{"compound": "slab model of the orthorhombic Pca21 Hf0.5Zr0.5O2 (001) surface (free-standing, 4 cation layers)", "system": "P along c, Hf and Zr ordered on alternate planes, 1×2 in-plane supercell, transfer of 1 O²⁻ per 53 Å² from the negative side to the positive side", "method": "r²SCAN+rVV10", "remark": "not checked against measurements; it may have no barrier to the lower form; only metastable", "average nearest-neighbour bond length in cation plane 1 starting from the polarisation's positive face [Å]": 2.058, "average nearest-neighbour bond length in cation plane 2 starting from the polarisation's positive face [Å]": 2.121, "average nearest-neighbour bond length in cation plane 3 starting from the polarisation's positive face [Å]": 2.137, "average nearest-neighbour bond length in cation plane 4 starting from the polarisation's positive face [Å]": 2.072}